Calculated properties

With r2SCAN meta-GGA, we obtain for orthorhombic CaNi2In5 (Immm, orthorhombic) a mean Bader basin volume (Ca) of 16.4 Å³, a mean Bader basin volume (Ni) of 18.0 Å³ and a mean Bader basin volume (In) of 23.9 Å³.
With r2SCAN+rVV10, we obtain for tetragonal CsTl(SeH)2 (I4/m, tetragonal) a mean Bader basin volume (Cs) of 34.8 Å³, a mean Bader basin volume (Tl) of 33.9 Å³, a mean Bader basin volume (H) of 7.4 Å³ and a mean Bader basin volume (Se) of 34.4 Å³.
With r2SCAN meta-GGA, we obtain for monoclinic Ag5Se2F (Cm, monoclinic) a mean Bader basin volume (Ag) of 18.1 Å³, a mean Bader basin volume (Se) of 23.4 Å³ and a mean Bader basin volume (F) of 13.4 Å³.
With r2SCAN meta-GGA, we obtain for tetragonal LaPd2BiSb (P4/nmm, tetragonal) a mean Bader basin volume (La) of 24.2 Å³, a mean Bader basin volume (Pd) of 21.8 Å³, a mean Bader basin volume (Bi) of 27.1 Å³ and a mean Bader basin volume (Sb) of 24.7 Å³.
Calculations on orthorhombic MoO3 (Cmcm, orthorhombic) with r2SCAN meta-GGA yield a mean Bader basin volume (Mo) of 9.1 Å³ and a mean Bader basin volume (O) of 15.3 Å³.
Calculations on orthorhombic VAu5 (Cmmm, orthorhombic) with r2SCAN meta-GGA yield a mean Bader basin volume (V) of 10.8 Å³ and a mean Bader basin volume (Au) of 18.5 Å³.
Calculations on orthorhombic Rb3TlO2 (Pmmn, orthorhombic) with r2SCAN+rVV10 yield a mean Bader basin volume (Rb) of 28.5 Å³, a mean Bader basin volume (Tl) of 39.7 Å³ and a mean Bader basin volume (O) of 18.4 Å³.
With r2SCAN meta-GGA, we obtain for Pd7SnGe2 (I4/mmm) a mean Bader basin volume (Pd) of 17.2 Å³, a mean Bader basin volume (Sn) of 16.0 Å³ and a mean Bader basin volume (Ge) of 12.9 Å³.
With r2SCAN meta-GGA, we obtain for rhombohedral YCuZn6 (R-3m, rhombohedral) a mean Bader basin volume (Y) of 16.7 Å³, a mean Bader basin volume (Cu) of 13.6 Å³ and a mean Bader basin volume (Zn) of 16.3 Å³.
With r2SCAN meta-GGA, we obtain for orthorhombic CsCdZnF6 (Imma, orthorhombic) a mean Bader basin volume (Cs) of 38.5 Å³, a mean Bader basin volume (Cd) of 13.9 Å³, a mean Bader basin volume (Zn) of 7.3 Å³ and a mean Bader basin volume (F) of 15.3 Å³.
Calculations on tetragonal ScPt6Al (P4/mmm, tetragonal) with r2SCAN meta-GGA yield a mean Bader basin volume (Sc) of 9.0 Å³, a mean Bader basin volume (Pt) of 17.9 Å³ and a mean Bader basin volume (Al) of 5.3 Å³.
Calculations on rhombohedral SmBiNi2O6 (R3, rhombohedral) with r2SCAN+U yield a mean Bader basin volume (Sm) of 15.3 Å³, a mean Bader basin volume (Bi) of 13.5 Å³, a mean Bader basin volume (Ni) of 8.9 Å³ and a mean Bader basin volume (O) of 12.4 Å³.
With r2SCAN meta-GGA, we obtain for tetragonal Pt9Sn2Sb (P4/mmm, tetragonal) a mean Bader basin volume (Pt) of 17.2 Å³, a mean Bader basin volume (Sn) of 13.6 Å³ and a mean Bader basin volume (Sb) of 15.1 Å³.
With r2SCAN meta-GGA, we obtain for hexagonal Y3Cu4Si2 (P-62m, hexagonal) a mean Bader basin volume (Y) of 15.1 Å³, a mean Bader basin volume (Cu) of 17.1 Å³ and a mean Bader basin volume (Si) of 23.7 Å³.
With r2SCAN+rVV10, we obtain for tetragonal Cs4HTeBr (I4mm, tetragonal) a mean Bader basin volume (Cs) of 41.2 Å³, a mean Bader basin volume (H) of 15.8 Å³, a mean Bader basin volume (Te) of 65.0 Å³ and a mean Bader basin volume (Br) of 51.5 Å³.
Calculations on hexagonal SrFe6Ge6 (P6/mmm, hexagonal) with r2SCAN meta-GGA yield a mean Bader basin volume (Sr) of 15.1 Å³, a mean Bader basin volume (Fe) of 12.2 Å³ and a mean Bader basin volume (Ge) of 17.2 Å³.
With r2SCAN+rVV10, we obtain for orthorhombic C6H4CrErNO6 (P212121, orthorhombic) a mean Bader basin volume (N) of 13.0 Å³, a mean Bader basin volume (H) of 6.0 Å³, a mean Bader basin volume (Er) of 12.3 Å³, a mean Bader basin volume (Cr) of 7.1 Å³, a mean Bader basin volume (C) of 9.7 Å³ and a mean Bader basin volume (O) of 15.4 Å³.
Calculations on orthorhombic Mg2Co3Ga4 (Fmmm, orthorhombic) with r2SCAN meta-GGA yield a mean Bader basin volume (Mg) of 5.9 Å³, a mean Bader basin volume (Co) of 15.4 Å³ and a mean Bader basin volume (Ga) of 18.7 Å³.
With r2SCAN+U+rVV10, we obtain for monoclinic KMgCoCl5 (C2/c, monoclinic) a mean Bader basin volume (K) of 21.1 Å³, a mean Bader basin volume (Mg) of 5.6 Å³, a mean Bader basin volume (Co) of 12.9 Å³ and a mean Bader basin volume (Cl) of 32.0 Å³.
Calculations on CaMg4Ag2 (P42/mnm) with r2SCAN meta-GGA yield a mean Bader basin volume (Ca) of 16.6 Å³, a mean Bader basin volume (Mg) of 10.5 Å³ and a mean Bader basin volume (Ag) of 50.3 Å³.
With r2SCAN meta-GGA, we obtain for orthorhombic Er2Au (Pnma, orthorhombic) a mean Bader basin volume (Er) of 18.8 Å³ and a mean Bader basin volume (Au) of 37.7 Å³.
With r2SCAN meta-GGA, we obtain for SrCu (Pnma) a mean Bader basin volume (Sr) of 23.9 Å³ and a mean Bader basin volume (Cu) of 32.6 Å³.
Calculations on triclinic C17H19NO2 (P-1, triclinic) with r2SCAN+rVV10 yield a mean Bader basin volume (C) of 10.1 Å³, a mean Bader basin volume (H) of 6.6 Å³, a mean Bader basin volume (O) of 13.9 Å³ and a mean Bader basin volume (N) of 16.2 Å³.
With r2SCAN meta-GGA, we obtain for cubic Sc3TlC (Pm-3m, cubic) a mean Bader basin volume (Sc) of 11.7 Å³, a mean Bader basin volume (Tl) of 40.4 Å³ and a mean Bader basin volume (C) of 18.0 Å³.